Computed values

N,H-codoped polar orthorhombic ZrO<sub>2</sub> (Pca2_1) with N on 3.12% and H on 3.12% of the anion sites, stress-free, Zr32O60N2H2 cell, uniform polarization reversal through the tetragonal structure / r2SCAN+rVV10 / average relative displacement of anions and cations on polarization reversal: 0.559 Å / path-averaged dynamical charge of the anion: -1.91 e
bare Nb(110), reaction Ti(NMe2)4 → Ti(NMe2)3* + NMe2* (dissociative adsorption), 1.23 nm² cell / r2SCAN+rVV10 / ΔE<sub>ZPE</sub> of the product state, referenced to the separated reactants: -0.05 eV
amorphous In-Zn oxide (In:Zn = 1:5), Zn atom (bonded to 4 O; 3.15 Å from the defect) at an O vacancy (charge 0; the missing O was bonded to 1 In and 3 Zn; nearest metals Zn at 1.5 Å, Zn at 2.0 Å, Zn at 2.4 Å, In at 2.5 Å and Zn at 3.1 Å) / r2SCAN (remark: not checked against measurements; a learned potential made the glass; with the core hole its sign may differ) / initial-state Zn 1s binding energy relative to the average for zinc in the defect-free film: 0.10 eV / initial-state Zn 1s core-level binding energy shift relative to the same atom in the defect-free structure: 0.06 eV
rutile TiO2 (P42/mnm), Ir on Ti's site, net spin 2 μB at charge +3 and 3 μB at charge +2 / r2SCAN (remark: the spin is unsure; depends on the cell's size) / configuration-coordinate difference ΔQ between the q = +3 and q = +2 equilibrium geometries: 0.90 amu^½ Å / largest atomic displacement between the +3 and +2 charge states: 0.05 Å
isolated slab with 8 metal-atom layers built from bulk antipolar Pbca Hf<sub>0.5</sub>Zr<sub>0.5</sub>O<sub>2</sub> in the (011) orientation, indexed on a 10.0 × 5.2 × 5.1 Å cell, Hf and Zr in alternate planes, with 6 H2O taken up on each face per 73 Å² cell / r2SCAN on r2SCAN+rVV10 geometries (remark: not checked against measurements) / energy measured from the monoclinic (P21/c) bulk and a reservoir of free H<sub>2</sub>O at 0 K: -6.0 meV per cation / parent-crystal ΔE vs. bulk monoclinic (P21/c): 40.9 meV per cation
Rh(111) slab, initially bare, with F surface coverage of 16.1 atoms per square nanometre, 0.75 nm² cell / r2SCAN+rVV10 (remark: a rebuilt layer, which a real surface needn't reach; from a provisional projection; r2SCAN+rVV10's magnetism here may be an artefact) / baseline mean ICOHP per surviving Rh–Rh back bond, prior to modification, surface Rh that goes on to bond 1 added F: -1.27 eV / average back-bond ICOHP to Rh after surface modification (unbroken bonds, surface Rh with 1 added F): -1.26 eV
AuAl2 (Fm-3m), Li on Au's site / optB86b-vdW on r2SCAN geometries (remark: not checked against measurements) / Li impurity formation energy, referenced to bulk Li and bulk Au: 2.22 eV
interstitial O near the interface of Al2O3 on cation-terminated In0.5Ga0.5As(001), 0.7 Å into the In0.5Ga0.5As from interface 2, the lower cation-terminated (001) face of In0.5Ga0.5As against Al2O3, bonded to 1 As + 1 In at charge +2, bonded to 1 Al + 1 Ga + 1 In at charge -2, Fermi level at the VBM of In0.5Ga0.5As, against O2 molecules / r2SCAN (remark: one site in one model; includes a wider rearrangement of the stack; the defect moves or rebonds away from this site; a charge may be bound only by the small cell; its depth differs with its charge; not checked against measurements) / formation energy (q = -2): -0.92 eV
rutile GeO<sub>2</sub> (P4<sub>2</sub>/mnm, tetragonal), P<sub>O</sub> / HSE06 (remark: an unsure finite-size correction; the host's gap may be too narrow; not checked against measurements) / trap level E<sub>t</sub> − E<sub>v</sub> (5+/7+): 1.03 eV / trap depth E<sub>c</sub> − E<sub>t</sub> (5+/7+): 2.75 eV
zinc-blende BN, C<sub>N</sub>, net spin 0 μB at charge +1 and 1 μB at charge 0 / r2SCAN (remark: one charge would lose its carrier to a band; this method missed its lab check) / trap level E<sub>t</sub> − E<sub>v</sub> (0/+): -0.10 eV / trap depth E<sub>c</sub> − E<sub>t</sub> (0/+): 5.09 eV
hexagonal La2O3 (P-3m1), Zr on La's site next to a vacancy of O, charge -2, spin 3/2, on the O site with 4 La at a mean 2.39 Å, about C3v symmetry, nucleus: O with 4 La at 2.34 to 2.49 Å, 5.9 Å from the atom with the most spin / r2SCAN on HSE06 geometries / ¹⁷O C<sub>Q</sub>: -0.65 MHz / net unpaired spin inside the atomic Voronoi polyhedron: 0.006 electrons
(100) twin-boundary diffusion of the O vacancy in monoclinic ZrO<sub>2</sub>, charge 0 / r2SCAN (remark: this method missed its lab check; not relaxed in its magnetic state) / energy barrier to migration along [001]: 1.40 eV
low-k OSG Si-O scission by OH⁻(aq) with N(CH<sub>3</sub>)<sub>4</sub>⁺(aq) (cluster model Si(CH<sub>3</sub>)<sub>2</sub>(OH)-OSiH<sub>3</sub>), 3 further explicit waters, etchant at 1 mol/L, its parts already together, associative path / LC-ωPBE-D3(BJ)/SMD//B3LYP-D4 (remark: this method missed its lab check) / Gibbs energy of activation at 25 °C taken as the largest increase from the reactants or any preceding minimum: 68.0 kJ/mol / per-bond log10 TST rate (rate in s⁻¹) for 1 M preassociated etchant at T = 25 °C: 0.9
fragmentation of an isolated Mn(SiH<sub>3</sub>)(CO)<sub>4</sub> molecule into Mn(SiH<sub>3</sub>)(CO)<sub>3</sub>⁻ and CO upon electron attachment / PBE0-D3(BJ)//ωB97X-D3(BJ) (remark: not checked against measurements; the double hybrid and the other functionals disagree; a ground state's spin is unsure) / thermodynamic threshold energy at 0 K: -0.50 eV
gas-phase dissociative ionization e⁻ + Mg(SiMe3)2 → Mg(SiMe3)⁺ + SiMe3 + 2 e⁻ / PBE0-D3(BJ)//ωB97X-D3(BJ) (remark: not checked against measurements) / thermodynamic threshold energy at 0 K: 7.96 eV
amorphous Ga-Zn oxide (Ga:Zn = 1:5), Zn atom (bonded to 4 O at 1.91 to 2.40 Å), defect-free, quenched sample 5 / HSE06 on r2SCAN geometries (remark: such values missed their lab check; a learned potential made the glass) / C_Q (e²qQ/h) of ⁶⁷Zn: 44.6 MHz
amorphous In-Ga-Zn oxide (In:Ga:Zn = 2:1:3), O atom (bonded to 2 Ga and 1 Zn at 1.84 to 1.97 Å), defect-free, quenched sample 4 / r2SCAN (remark: such values missed their lab check; a learned potential made the glass) / nuclear quadrupole coupling constant C_Q of ¹⁷O: 4.74 MHz / EFG asymmetry parameter η: 0.51
MgAl<sub>2</sub>O<sub>4</sub> spinel (Fd-3m, cubic), Pt<sub>Mg</sub> / DD-RSH-CAM (remark: spin-orbit coupling matters here, and is left out; less sure for a partly filled d or f shell; the host's gap may be too wide) / trap level E<sub>t</sub> − E<sub>v</sub> (2-/-): 6.59 eV / trap depth E<sub>c</sub> − E<sub>t</sub> (2-/-): 2.65 eV
ScAl (Pm-3m, cubic), freestanding 2.87 nm (100) film, 17 atomic layers, both faces Al-terminated / r2SCAN (remark: not checked against measurements) / energy per atom relative to the bulk crystal at 0 K (excess atoms referenced to Al metal): 0.102 eV atom⁻¹ / excess energy per unit nominal surface area at 0 K with metallic aluminum as the reference for surplus atoms: 1.22 J m-2
Re (P6<sub>3</sub>/mmc, hexagonal), free-standing [10-10] NW (diameter 0.48 nm), 6 atoms per repeat / r2SCAN (remark: magnetic here, unlike the bulk, perhaps spuriously; functionals differ widely on its moments; another spin state competes; another spin state is nearly tied, and may conduct very differently) / maximum atomic magnetic moment: 0.10 Bohr magnetons / lowest signed atom-resolved magnetic moment (positive along the largest moment): 0.04 Bohr magnetons / sum of local magnetic moments per 6-atom cell: 0.48 Bohr magnetons
Ru(hfac)2(CO)2 adsorbed on Ru(0001) precovered with 15.7 Zn per nm², 1.59 nm² cell, hfac: hexafluoroacetylacetonate / rev-vdW-DF2 (remark: this method missed its lab check on clean surfaces; the clean surface was searched harder than the layer; it binds differently on the clean surface) / weakening of adsorption relative to the clean surface (positive if weaker): 2.90 eV
a single Sn adatom on bare ZrN(100) / r2SCAN+rVV10 (remark: this method missed its lab check on metal adatoms; the program warned about an electronic state) / E<sub>b</sub> of the adatom relative to the free atom (negative = bound): -3.886 eV
solid Fe(C14H14O) (C14H14O has SMILES CC(CC([O-])=C1C=CC=C1)c1cc[cH-]c1), molecular crystal, space group P212121, 4 formula units per primitive cell / PBE0-D4//rev-vdW-DF2 (remark: the same calculation in rev-vdW-DF2 missed its lab check on differences between like compounds) / sublimation energy excluding zero-point and thermal contributions: 101.8 kJ/mol / heat of sublimation at 298 K: 95.8 kJ/mol / D4 dispersion correction to the static sublimation energy: 98.9 kJ/mol
monoclinic HfO<sub>2</sub>(001) hydroxylated to 7.6 bridging OH/nm², reaction O-H* + O-SiH2(NEt2)* → (O)2SiH2* + HNEt2 (later ligand exchange; following O-H* + SiH2(NEt2)2 → O-SiH2(NEt2)* + HNEt2; the grafted Si is bonded to one O of the surface), 1.06 nm² cell / r2SCAN+rVV10 / top of the slab's occupied states referenced to vacuum before the step: -5.69 eV / slab LUMO energy relative to vacuum before the reaction step: -1.93 eV / highest occupied level of the slab relative to the vacuum level after the reaction and removal of any gaseous product: -6.86 eV / E<sub>LUMO</sub> of the reacted slab vs. vacuum (any gas-phase product removed): -2.42 eV
a-In–Ga–Zn–O with cation ratio In:Ga:Zn = 2:3:1, O atom (bonded to 1 In and 2 Ga; 2.86 Å from the defect) at an O vacancy with one H 2.5 Å away (charge -1; as H on metal; the missing O was bonded to 2 In, 1 Ga and 1 Zn; the metals nearest to the vacant site are In at 1.6 Å, Ga at 1.7 Å, Zn at 2.3 Å, In at 2.6 Å and In at 3.5 Å) / HSE06 on r2SCAN geometries (remark: such values missed their lab check; a learned potential made the glass; metals trap two of the electrons, and in HSE06 such forms are almost never as stable as charge +1) / nuclear quadrupole coupling constant C_Q of ¹⁷O: 4.99 MHz
AlN(10-10) with one NH<sub>2</sub> adsorbed at each top-layer Al site and one H at each top-layer N site, N atom (in C2H8AlN2; bonded to H, N and Al; accepting 2 H bonds from N, donating an H bond to N) of the adsorbed product of the step N-AlEt2* + N2H4 → N-AlEt(NHNH2)* + C2H6 (earlier: AlEt3 monomer binds at N-H and loses Et as C2H6), coverage 1.08 per nm² / r2SCAN on r2SCAN+rVV10 geometries (remark: the product may have lower forms) / Q<sub>Bader</sub> of N (ground state): -1.17 e / net Bader charge of the core-ionized nitrogen atom, core-hole charge included: -1.03 e / extra electrons in the adsorbate's Bader volumes with the core hole relative to the ground state (overestimate of charge transfer): 0.19
BiSbTe3 (P2/m), Pd on Sb's site, an ordered alloy / r2SCAN+rVV10 with HSE06 band edges (remark: an unsure finite-size correction; spin-orbit coupling matters here, and is left out; less sure for a partly filled d or f shell; may be too deep; only probably shallow; this method missed its lab check) / trap level E<sub>t</sub> − E<sub>v</sub> (-/0): 0.03 eV / trap depth E<sub>c</sub> − E<sub>t</sub> (-/0): 0.58 eV
extra O atom at an interstitial site near the amorphous HfO<sub>2</sub>/amorphous In<sub>2</sub>O<sub>3</sub> interface, 1.0 Å into the amorphous In2O3 from interface 1, bonded to 1 Hf + 2 In at charge +2, bonded to 2 Hf + 2 In at charge -2 / HSE06 (remark: one site in one model; the defect moves or rebonds away from this site; its depth differs with its charge) / net spin magnetic moment in charge state -1: 1 Bohr magnetons / shortest bond length of the O atom, to Hf, charge state -1: 2.117 Å / net atomic charge on the O atom from IAO population analysis, charge state -1: -0.80 e / max. Hirshfeld spin per atom (O, q = -1): 0.45 Bohr magnetons
gas-phase protolysis MoHCp(CO)3 + CH3OH → MoH(CH3O)(CO)3 + CpH / PW6B95-D3(BJ)//ωB97X-D3(BJ) (remark: the same calculation in ωB97M-V missed its lab check on transition metals' reaction enthalpies) / ΔH<sub>r</sub>(T = 298 K): 167.6 kJ/mol
a-In–Ga–Zn–O with cation ratio In:Ga:Zn = 1:3:6, O atom (bonded to 1 Ga and 3 Zn; 3.45 Å from the defect) at interstitial H (charge -1; as H on metal; nearest metals Zn at 1.7 Å, Ga at 1.7 Å, Zn at 2.5 Å, Zn at 2.9 Å and Zn at 3.1 Å) / HSE06 on r2SCAN geometries (remark: such values missed their lab check; a learned potential made the glass; usually not the lowest form at this charge) / nuclear quadrupole coupling constant C_Q of ¹⁷O: 2.77 MHz
a-In–Ga–Zn–O with cation ratio In:Ga:Zn = 1:4:1, In atom (with a share of the trapped electrons; neighbours O at 2.15, 2.16, 2.23 and 2.32 Å; nearest metal Ga at 2.97 Å; 1.83 Å from the defect) at an O vacancy (charge 0; the missing O was bonded to 1 In and 2 Ga; nearest metals Ga at 1.8 Å, In at 1.8 Å, Ga at 2.6 Å, Ga at 3.3 Å and Ga at 3.3 Å) / LAK on r2SCAN geometries (remark: such values missed their lab check, which had only other elements; a learned potential made the glass) / ¹¹⁵In C_Q: -102 MHz / EFG asymmetry parameter η: 0.47
V_As near the Al<sub>2</sub>O<sub>3</sub>/As-terminated GaAs(001) interface, 0.7 Å into the GaAs from interface 1, the upper As-terminated (001) face of GaAs against Al2O3, at a site bonded to 2 Al + 2 Ga / HSE06 (remark: one site in one model; the defect moves or rebonds away from this site) / net spin magnetic moment in charge state 0: 1 Bohr magnetons / shortest distance between Ga atoms on opposite sides of the vacancy, charge state 0: 2.44 Å / max. Hirshfeld spin per atom (Ga, q = 0): 0.30 Bohr magnetons